DFT results

Q: What does DFT (r2SCAN) give for In3Al3P2Sb4 (P3m1)?
A: The lowest ω_opt(Γ) (< 0 if imaginary) is 29.13 cm-1.